With r2SCAN meta-GGA, we obtain for orthorhombic ordered Ga$_{0.625}$Al$_{0.375}$Sb (Amm2) (remark: doubtful) an effective mass of electrons of 0.14 m_0.
Calculations on tetragonal BeZnSnSiAs$_{4}$ (I$\bar{4}$) with DFT-LDA yield an effective mass of electrons of 0.28 m_0.
Calculations on tetragonal KAuO (I4/mmm) with r2SCAN meta-GGA yield an effective mass of electrons of 0.57 m_0.
With LDA (VWN), we obtain for BaPdH6 (R-3m) an effective mass of electrons of 0.38 m_0.
Calculations on LiN3 (R-3m) with mBJ yield an effective mass of electrons of 2.63 m_0.
Calculations on orthorhombic Al$_{3}$P$_{2}$As (C222) with GGA-PBEsol yield an effective mass of electrons of 0.30 m_0.
Calculations on tetragonal Ba$_{2}$ScO$_{3}$Cl (P4/nmm) with LMBJ yield an effective mass of electrons of 0.86 m_0.
Calculations on rhombohedral Pb$_{3}$CdSTe$_{3}$ (R3m) with DFT-LDA (remark: doubtful: the gap is so narrow that the bands may be inverted) yield an effective mass of electrons of 0.13 m_0.
Calculations on orthorhombic RhGaS (Pmn2$_{1}$) with HSE06 hybrid DFT yield an effective mass of electrons of 0.63 m_0.
With GGA-PBEsol, we obtain for monoclinic NaSr$_{2}$AcTe$_{2}$Se$_{2}$ (P2/m) an effective mass of electrons of 0.41 m_0.
With r2SCAN meta-GGA, we obtain for cubic Fr$_{2}$TlGaCl$_{6}$ (Fm$\bar{3}$m) an effective mass of electrons of 0.40 m_0.
With r2SCAN meta-GGA, we obtain for monoclinic SnPbSi$_{2}$O$_{8}$ (C2/m) an effective mass of electrons of 0.27 m_0.
Calculations on hexagonal LiCaScF$_{6}$ (P$\bar{6}$) with DFT-LDA (remark: doubtful) yield an effective mass of electrons of 4.34 m_0.
Calculations on Cs2SnBrI3 (Immm) with r2SCAN meta-GGA yield an effective mass of electrons of 0.15 m_0.
Calculations on Ba2SrSnSe3S (Pm) with r2SCAN meta-GGA (remark: doubtful) yield an effective mass of electrons of 0.46 m_0.
With WC, we obtain for tetragonal ordered NaIn$_{0.5}$Ga$_{0.5}$S$_{2}$ (I$\bar{4}$) an effective mass of electrons of 0.28 m_0.
With HLE16, we obtain for trigonal Li$_{3}$Y$_{2}$ScS$_{3}$Te$_{3}$ (P31m) (remark: doubtful) an effective mass of electrons of 3.87 m_0.
Calculations on trigonal ordered AgIn$_{0.5}$Al$_{0.5}$O$_{2}$ (P$\bar{3}$m1) with GGA-PBEsol yield an effective mass of electrons of 0.37 m_0.
Calculations on CsK2InCl6 (R-3) with vdW-DF3-opt1 yield an effective mass of electrons of 0.70 m_0.
Calculations on monoclinic ordered K$_{1.5}$Na$_{0.5}$CuAs (Pm) with r2SCAN meta-GGA yield an effective mass of electrons of 0.34 m_0.
With WC, we obtain for monoclinic Cu$_{2}$CdSiS$_{2}$Se$_{2}$ (C2) an effective mass of electrons of 0.11 m_0.
With WC, we obtain for CdZn3Se3Te (P3m1) an effective mass of electrons of 0.07 m_0.
Calculations on tetragonal MgAg$_{2}$GeS$_{4}$ (I$\bar{4}$) with DFT-LDA yield an effective mass of electrons of 0.17 m_0.
Calculations on Li4TiSnN4 (C2/m) with GGA-PBEsol yield an effective mass of electrons of 1.15 m_0.